Task: estimate the r2SCAN result for lithium iodate (LiIO3) [P42/n].
Answer: vibrational free energy (50 K) 67 meV/atom, vibrational free energy (100 K) 64 meV/atom, vibrational free energy (200 K) 52 meV/atom, vibrational free energy (298 K) 32 meV/atom, vibrational free energy (600 K) -64 meV/atom and vibrational free energy (1000 K) -247 meV/atom

Q: What does r2SCAN give for Heusler InTiCu2 [Fm-3m]?
A: The vibrational free energy (50 K) is 28 meV/atom, the vibrational free energy (100 K) is 24 meV/atom, the vibrational free energy (200 K) is 3 meV/atom, the vibrational free energy (298 K) is -28 meV/atom, the vibrational free energy (600 K) is -168 meV/atom and the vibrational free energy (1000 K) is -413 meV/atom.

Q: What does r2SCAN+U give for CoBa2Ge2O7 [P-421m]?
A: The vibrational free energy (50 K) is 61 meV/atom, the vibrational free energy (100 K) is 59 meV/atom, the vibrational free energy (200 K) is 46 meV/atom, the vibrational free energy (298 K) is 25 meV/atom, the vibrational free energy (600 K) is -76 meV/atom and the vibrational free energy (1000 K) is -265 meV/atom.

Task: estimate the r2SCAN result for Cr4MgCuSe8 [F-43m].
Answer: vibrational free energy (50 K) 32 meV/atom, vibrational free energy (100 K) 29 meV/atom, vibrational free energy (200 K) 11 meV/atom, vibrational free energy (298 K) -18 meV/atom, vibrational free energy (600 K) -149 meV/atom and vibrational free energy (1000 K) -381 meV/atom

Q: What does r2SCAN give for ZrCr2S4 [C2/m]?
A: The vibrational free energy (50 K) is 41 meV/atom, the vibrational free energy (100 K) is 39 meV/atom, the vibrational free energy (200 K) is 26 meV/atom, the vibrational free energy (298 K) is 3 meV/atom, the vibrational free energy (600 K) is -108 meV/atom and the vibrational free energy (1000 K) is -314 meV/atom.

Task: estimate the r2SCAN result for SbO2F [C2/c].
Answer: vibrational free energy (50 K) 68 meV/atom, vibrational free energy (100 K) 67 meV/atom, vibrational free energy (200 K) 59 meV/atom, vibrational free energy (298 K) 43 meV/atom, vibrational free energy (600 K) -42 meV/atom and vibrational free energy (1000 K) -209 meV/atom

Q: What does r2SCAN give for Ba2As2O5 [P21/c]?
A: The vibrational free energy (50 K) is 50 meV/atom, the vibrational free energy (100 K) is 47 meV/atom, the vibrational free energy (200 K) is 31 meV/atom, the vibrational free energy (298 K) is 6 meV/atom, the vibrational free energy (600 K) is -110 meV/atom and the vibrational free energy (1000 K) is -319 meV/atom.

Task: estimate the r2SCAN result for barium hydride chloride (BaHCl) [P4/nmm].
Answer: vibrational free energy (50 K) 62 meV/atom, vibrational free energy (100 K) 58 meV/atom, vibrational free energy (200 K) 40 meV/atom, vibrational free energy (298 K) 14 meV/atom, vibrational free energy (600 K) -103 meV/atom and vibrational free energy (1000 K) -312 meV/atom

Q: What does r2SCAN+rVV10 give for As2SeS2 [P21/c]?
A: The vibrational free energy (50 K) is 33 meV/atom, the vibrational free energy (100 K) is 29 meV/atom, the vibrational free energy (200 K) is 8 meV/atom, the vibrational free energy (298 K) is -23 meV/atom, the vibrational free energy (600 K) is -159 meV/atom and the vibrational free energy (1000 K) is -400 meV/atom.

Q: What does r2SCAN+rVV10 give for Cu2HgSiTe3S [Cm]?
A: The vibrational free energy (50 K) is 27 meV/atom, the vibrational free energy (100 K) is 21 meV/atom, the vibrational free energy (200 K) is -4 meV/atom, the vibrational free energy (298 K) is -40 meV/atom, the vibrational free energy (600 K) is -193 meV/atom and the vibrational free energy (1000 K) is -455 meV/atom.

Task: estimate the r2SCAN result for Bi2GeO5 [Cm].
Answer: vibrational free energy (50 K) 59 meV/atom, vibrational free energy (100 K) 56 meV/atom, vibrational free energy (200 K) 41 meV/atom, vibrational free energy (298 K) 19 meV/atom, vibrational free energy (600 K) -87 meV/atom and vibrational free energy (1000 K) -283 meV/atom

Task: estimate the r2SCAN result for ScCuSrS3 [Cmcm].
Answer: vibrational free energy (50 K) 35 meV/atom, vibrational free energy (100 K) 32 meV/atom, vibrational free energy (200 K) 16 meV/atom, vibrational free energy (298 K) -11 meV/atom, vibrational free energy (600 K) -136 meV/atom and vibrational free energy (1000 K) -361 meV/atom

Task: estimate the r2SCAN+rVV10 result for samarium(III) bromide (SmBr3) [Cmcm].
Answer: vibrational free energy (50 K) 20 meV/atom, vibrational free energy (100 K) 14 meV/atom, vibrational free energy (200 K) -13 meV/atom, vibrational free energy (298 K) -52 meV/atom, vibrational free energy (600 K) -215 meV/atom and vibrational free energy (1000 K) -491 meV/atom

Task: estimate the r2SCAN+U result for trirutile cobalt antimonate.
Answer: vibrational free energy (50 K) 74 meV/atom, vibrational free energy (100 K) 73 meV/atom, vibrational free energy (200 K) 66 meV/atom, vibrational free energy (298 K) 52 meV/atom, vibrational free energy (600 K) -25 meV/atom and vibrational free energy (1000 K) -182 meV/atom

Task: estimate the r2SCAN+U result for spinel cobalt chromite [Fd-3m].
Answer: vibrational free energy (50 K) 76 meV/atom, vibrational free energy (100 K) 75 meV/atom, vibrational free energy (200 K) 69 meV/atom, vibrational free energy (298 K) 58 meV/atom, vibrational free energy (600 K) -13 meV/atom and vibrational free energy (1000 K) -161 meV/atom

Task: estimate the r2SCAN result for BaMo2O4(PO4)2 [P21/c].
Answer: vibrational free energy (50 K) 86 meV/atom, vibrational free energy (100 K) 84 meV/atom, vibrational free energy (200 K) 75 meV/atom, vibrational free energy (298 K) 59 meV/atom, vibrational free energy (600 K) -21 meV/atom and vibrational free energy (1000 K) -179 meV/atom

Task: estimate the r2SCAN result for AlInZn3O6 [R3m].
Answer: vibrational free energy (50 K) 67 meV/atom, vibrational free energy (100 K) 65 meV/atom, vibrational free energy (200 K) 56 meV/atom, vibrational free energy (298 K) 41 meV/atom, vibrational free energy (600 K) -44 meV/atom and vibrational free energy (1000 K) -211 meV/atom

Task: estimate the r2SCAN result for Tm2O3 [Ia-3].
Answer: vibrational free energy (50 K) 59 meV/atom, vibrational free energy (100 K) 57 meV/atom, vibrational free energy (200 K) 46 meV/atom, vibrational free energy (298 K) 28 meV/atom, vibrational free energy (600 K) -66 meV/atom and vibrational free energy (1000 K) -248 meV/atom

Q: What does r2SCAN give for C49 zirconium disilicide?
A: The vibrational free energy (50 K) is 48 meV/atom, the vibrational free energy (100 K) is 47 meV/atom, the vibrational free energy (200 K) is 37 meV/atom, the vibrational free energy (298 K) is 17 meV/atom, the vibrational free energy (600 K) is -82 meV/atom and the vibrational free energy (1000 K) is -271 meV/atom.

Task: estimate the r2SCAN+rVV10 result for Sr2CuO2Br2 [I4/mmm].
Answer: vibrational free energy (50 K) 37 meV/atom, vibrational free energy (100 K) 33 meV/atom, vibrational free energy (200 K) 15 meV/atom, vibrational free energy (298 K) -12 meV/atom, vibrational free energy (600 K) -140 meV/atom and vibrational free energy (1000 K) -367 meV/atom

Task: estimate the r2SCAN result for molybdenum borocarbide (Mo2BC) [Cmcm].
Answer: vibrational free energy (50 K) 72 meV/atom, vibrational free energy (100 K) 71 meV/atom, vibrational free energy (200 K) 63 meV/atom, vibrational free energy (298 K) 48 meV/atom, vibrational free energy (600 K) -33 meV/atom and vibrational free energy (1000 K) -194 meV/atom

Q: What does r2SCAN+rVV10 give for CdHgTe2 [Pmn21]?
A: The vibrational free energy (50 K) is 14 meV/atom, the vibrational free energy (100 K) is 3 meV/atom, the vibrational free energy (200 K) is -33 meV/atom, the vibrational free energy (298 K) is -82 meV/atom, the vibrational free energy (600 K) is -274 meV/atom and the vibrational free energy (1000 K) is -589 meV/atom.

Task: estimate the r2SCAN result for CaTe3O8 [C2/c].
Answer: vibrational free energy (50 K) 67 meV/atom, vibrational free energy (100 K) 65 meV/atom, vibrational free energy (200 K) 56 meV/atom, vibrational free energy (298 K) 39 meV/atom, vibrational free energy (600 K) -47 meV/atom and vibrational free energy (1000 K) -217 meV/atom

Q: What does r2SCAN give for zinc-blende ZnS [F-43m]?
A: The vibrational free energy (50 K) is 39 meV/atom, the vibrational free energy (100 K) is 36 meV/atom, the vibrational free energy (200 K) is 21 meV/atom, the vibrational free energy (298 K) is -5 meV/atom, the vibrational free energy (600 K) is -124 meV/atom and the vibrational free energy (1000 K) is -342 meV/atom.

Q: What does r2SCAN give for Cr2MnAg2S6 [C2/m]?
A: The vibrational free energy (50 K) is 41 meV/atom, the vibrational free energy (100 K) is 38 meV/atom, the vibrational free energy (200 K) is 21 meV/atom, the vibrational free energy (298 K) is -5 meV/atom, the vibrational free energy (600 K) is -125 meV/atom and the vibrational free energy (1000 K) is -342 meV/atom.

Task: estimate the r2SCAN+rVV10 result for PaTl2Br6 [P21/c].
Answer: vibrational free energy (50 K) 12 meV/atom, vibrational free energy (100 K) 0.0 meV/atom, vibrational free energy (200 K) -39 meV/atom, vibrational free energy (298 K) -89 meV/atom, vibrational free energy (600 K) -290 meV/atom and vibrational free energy (1000 K) -615 meV/atom

Task: estimate the r2SCAN result for Cr3GaZn2Se8 [R-3m].
Answer: vibrational free energy (50 K) 31 meV/atom, vibrational free energy (100 K) 28 meV/atom, vibrational free energy (200 K) 10 meV/atom, vibrational free energy (298 K) -19 meV/atom, vibrational free energy (600 K) -151 meV/atom and vibrational free energy (1000 K) -386 meV/atom

Q: What does r2SCAN+U give for Co4Sr3BaO12 [P1]?
A: The vibrational free energy (50 K) is 64 meV/atom, the vibrational free energy (100 K) is 62 meV/atom, the vibrational free energy (200 K) is 52 meV/atom, the vibrational free energy (298 K) is 34 meV/atom, the vibrational free energy (600 K) is -56 meV/atom and the vibrational free energy (1000 K) is -232 meV/atom.

Q: What does r2SCAN give for Ru2B3 [P63/mmc]?
A: The vibrational free energy (50 K) is 85 meV/atom, the vibrational free energy (100 K) is 84 meV/atom, the vibrational free energy (200 K) is 79 meV/atom, the vibrational free energy (298 K) is 68 meV/atom, the vibrational free energy (600 K) is 3 meV/atom and the vibrational free energy (1000 K) is -136 meV/atom.

Q: What does r2SCAN+rVV10 give for NdRbTe2 [R-3m]?
A: The vibrational free energy (50 K) is 15 meV/atom, the vibrational free energy (100 K) is 6 meV/atom, the vibrational free energy (200 K) is -26 meV/atom, the vibrational free energy (298 K) is -70 meV/atom, the vibrational free energy (600 K) is -251 meV/atom and the vibrational free energy (1000 K) is -550 meV/atom.

Task: estimate the r2SCAN+U result for MnPO4 [C2/c].
Answer: vibrational free energy (50 K) 93 meV/atom, vibrational free energy (100 K) 92 meV/atom, vibrational free energy (200 K) 86 meV/atom, vibrational free energy (298 K) 74 meV/atom, vibrational free energy (600 K) 6 meV/atom and vibrational free energy (1000 K) -136 meV/atom

Task: estimate the r2SCAN result for orthorhombic barium diphosphate.
Answer: vibrational free energy (50 K) 83 meV/atom, vibrational free energy (100 K) 80 meV/atom, vibrational free energy (200 K) 69 meV/atom, vibrational free energy (298 K) 50 meV/atom, vibrational free energy (600 K) -39 meV/atom and vibrational free energy (1000 K) -209 meV/atom